Calculated properties

Langmuir–Hinshelwood step Al(CH₃)₃Cl* + Rh(PF₃)₂* → Rh(CH₃)(PF₃)₂* + Al(CH₃)₂Cl* on Rh(111); r2SCAN+rVV10//rev-vdW-DF2 (remark: the same calculation in rev-vdW-DF2 missed its lab check; a pose with a barely broken bond is lower; a lower path, on which other bonds change too, may exist; only an estimate, as no saddle converged; the slab's lower magnetic state isn't used); activation barrier from the separately adsorbed reactants 0.15 eV
cyclo[CH(O)CHCHCHCH]* + O* → cyclo[CCHCH(O)CHCH]* + OH* on Mo(321); RPBE//rev-vdW-DF2; activation barrier from the separately adsorbed reactants 1.56 eV
reaction W((CH3)3CN)2(N(CH3)2)2* + H* → W((CH3)3CN)2(N(CH3)2)* + HN(CH3)2* on W(110); rev-vdW-DF2 (remark: this method missed its lab check); activation barrier from the separately adsorbed reactants 1.48 eV
the reaction H2* + Br* → HBr* + H* on Si-terminated C54-TiSi2(111); RPBE//rev-vdW-DF2 (remark: DFT didn't follow the whole path); activation barrier from the separately adsorbed reactants 0.97 eV
cyclo[C(CH₂CH₃)(O)CHCHCHCHCH]* + O* → cyclo[C(CH₂CH₃)(O)CHCCHCHCH]* + OH* on Ru(0001); optB88-vdW//rev-vdW-DF2 (remark: the same calculation in rev-vdW-DF2 missed its lab check); activation barrier from the separately adsorbed reactants 1.79 eV
surface reaction TiI₄* + AlCl₂* → AlCl₂I* + TiI₃* on the Al-terminated γ-TiAl(110) surface; r2SCAN+rVV10//rev-vdW-DF2 (remark: the same calculation in rev-vdW-DF2 missed its lab check; the energy of spin polarization is rev-vdW-DF2's; an adsorbed state has a lower form, perhaps behind a barrier; DFT didn't follow the whole path; the slab's lower magnetic state isn't used); activation barrier from the separately adsorbed reactants 0.05 eV
reaction CH₂C(O)CHCHCHCH* + O* → CHCHCHCHC(CH)O* + OH* on the Ir(211) surface; optB88-vdW//rev-vdW-DF2 (remark: the same calculation in rev-vdW-DF2 missed its lab check; a much lower path may exist); activation barrier from the separately adsorbed reactants 1.94 eV
the reaction CoCl2* + Al* → AlCl* + CoCl* on Co(0001); rev-vdW-DF2 (remark: this method missed its lab check; the saddle has no imaginary mode on a rigid slab; the saddle is only one stage's, and another may be higher; DFT didn't follow the whole path); activation barrier from the separately adsorbed reactants 0.07 eV